| Formula | Symmetry | System | experimental value | Functional | Remark | Result |
|---|---|---|---|---|---|---|
| Fe2CoNi | P4/mmm | (110) surface, 4.0 Å film | - | LDA | - | density of states within about 0.2 eV of the Fermi level 0.949 states/eV per atom; spin polarisation near the Fermi level -59.76 %; largest spin moment on one atom 2.741 μB |
| monoclinic BaSrSi4 | #10 | As dopant on a Si site (As(Si)) (site 1 of 2), 1 of 16 replaced | - | PBEsol | - | density of states within about 0.4 eV of the Fermi level 0.315 states/eV per atom |
| orthorhombic IrPtSi2(100) surface | #31 | d_slab = 3.5 Å | - | PBEsol | - | work function 4.7 eV |
| orthorhombic Ga2AlAs3(100) surface | #44 | d_slab = 10.2 Å | - | HSE06@PBE | - | calculated band gap 1.5 eV |
| Te-I | - | neutral single vacancy (v(Te)), +1% biaxial (0001) strain, 27-atom supercell, elemental reference states | Te (P3121): vacancy formation energy = 0.8 eV (single crystal, approximate, from quenched-in acceptor concentration attributed to vacancies, quenching) | PBE+D3(BJ) | doubtful | formation energy 1.3 eV |
| orthorhombic NiCuZn2 | #47 | -2.4% biaxial strain in the (010) plane, {001} in the parent tetragonal cell | - | PBE | - | lattice constant a 2.633 Å; lattice constant b 3.562 Å; lattice constant c 5.303 Å |
| rhombohedral Sb2SSeTe | #160 | - | - | MACE-MPA-0+D3(BJ) (machine-learned potential) | - | shear modulus (Hill average) 16.51 GPa; Young's modulus (Hill average) 43.63 GPa; elastic constant C11 70.03 GPa; elastic constant C12 32.22 GPa; elastic constant C13 31.33 GPa; elastic constant C33 46.10 GPa |
| orthorhombic Au2O3(010) surface | #43 | d_slab = 12.8 Å | - | PBE | - | electron affinity 6.1 eV |
| hexagonal TiCo6Ge6(10-11) surface | #191 | d_slab = 11.4 Å | - | r2SCAN | - | density of states within about 0.2 eV of the Fermi level 0.650 states/eV per atom |
| Cd2SSe | P3m1 | - | - | PBE | - | lattice constant a 4.287 Å; lattice constant c 6.999 Å; density 5.007 g/cm³; mean distance to the nearest neighbour 2.597 Å; mean distance from Se to its 4 nearest neighbours 2.663 Å |
| rock-salt HfN | Fm-3m | (001) surface, 4.5 Å film | HfN (Fm-3m): work function = 3.7 eV | PBE | - | work function 2.9 eV |
| monoclinic MoTeSe | #12 | two-dimensional crystal, 1L nanosheet | - | rev-vdW-DF2 | - | electron effective mass 0.57 m_e |
| rhombohedral CoFe(11-20) surface | #166 | d_slab = 7.4 Å | - | PBEsol | - | magnetic moment 2.1 μB/atom |
| trigonal Ta2NbC3(10-10) surface | #164 | d_slab = 8.2 Å | - | PET-OMAD-S (machine-learned potential) | - | surface energy 3.6 J/m2 |
| hexagonal LiMg7 | #187 | neutral missing Mg atom (v(Mg)) (site 2 of 3), +0.5% biaxial strain in the (0001) plane, 48-atom supercell | - | PBEsol | - | density of states within about 0.4 eV of the Fermi level 0.411 states/eV per atom |
| tetragonal Ga2Al2PSb3 | #115 | neutral missing Sb atom (v(Sb)) (next to 2 Al and 2 Ga), supercell size: 32 atoms | - | PBE | doubtful | net spin moment of the cell 0.197 μB; largest spin moment on one atom 0.049 μB |